Ag at the Σ13 (31-40)[0001] STGB in hcp Ru (substituting for Ru 2.2 Å from the boundary plane, one solute atom per 0.83 nm²) was studied in r2SCAN meta-GGA (remark: this method missed its lab check), where its segregation energy ΔE_seg from a bulk Ru substitutional site (negative if bound) equals -0.59 eV.
sulfur segregated at the Ru(0001)∥N-terminated WC-type TaN(0001) coincidence interface (substituting on the most open Ru site, one solute atom per 1.01 nm², matched at 16:13 surface cells, rotated by 13.9°, TaN strained by 2.2% and 2.2%) was studied in r2SCAN meta-GGA (remark: not checked against measurements; an idealized interface, with no sites tried inside the TaN), where its segregation energy ΔE_seg from a bulk Ru substitutional site (negative if bound) equals -0.25 eV.